Be3Cd3Se2Te4 in P3m1 by r2SCAN meta-GGA => hole mass (harmonic mean over directions) 0.331 m_e
Al<sub>2</sub>CuIr in Cmme, no. 67 by HSE06 hybrid DFT => formation energy -0.80 eV/atom
Ni<sub>5</sub>Pt in P-6m2, no. 187, -0.75% biaxial strain in the (0001) plane by PBEsol+SOC => net magnetic moment 0.59 μB/atom
PbBe<sub>2</sub>S<sub>3</sub> in P-3m1, no. 164 by PET-OMat-S (machine-learned potential) => formation energy -0.39 eV/atom